Simulation summary

beta-Si3N4(0001) covered with 6.0 NH2 and 6.0 NH per square nanometre, then with 1.3 HF per square nanometre added, recoil ejection of NH3 from the surface, one trajectory at 0 K in a 1.50 nm² cell, NH3 (no covalent bonds to the surface, N 0.64 Å under the highest atom) recoiling as a whole along the outward normal with 0.4487 eV by r2SCAN molecular dynamics (remark: may be off, as the trajectory didn't conserve energy well) => restoring force on NH3 at 23.8 fs 0.20 eV/Å, restoring force on NH3 at 49.3 fs 0.18 eV/Å, restoring force on NH3 at 79.3 fs 0.10 eV/Å